Computed values

* TiTa2Al (P4/mmm): r2SCAN meta-GGA density of states at the Fermi level 1.01 per eV per atom
* tetragonal Y₂FePt₄Ge₃ (yttrium iron platinum germanide) (P4̄m2, no. 115): r2SCAN meta-GGA density of states at the Fermi level 0.40 per eV per atom
* tetragonal Ti₂CrIr₂AuAl₂ (P4̄m2, no. 115): r2SCAN meta-GGA density of states at the Fermi level 0.47 per eV per atom
* rhombohedral intermetallic Mg₂Ni₃Cu (R3̄m, no. 166): r2SCAN meta-GGA density of states at the Fermi level 0.71 per eV per atom
* rhombohedral intermetallic Rh₃PdIn₄ (R3̄m, no. 166): r2SCAN meta-GGA density of states at the Fermi level 0.74 per eV per atom
* orthorhombic intermetallic V₃Rh₂Ir₃ (Immm, no. 71): r2SCAN meta-GGA density of states at the Fermi level 0.76 per eV per atom
* orthorhombic VRu₃Si (vanadium ruthenium silicide) (Cmcm, no. 63): r2SCAN meta-GGA density of states at the Fermi level 0.51 per eV per atom
* orthorhombic intermetallic ZrV₅Mo₆ (Immm, no. 71): r2SCAN meta-GGA density of states at the Fermi level 0.80 per eV per atom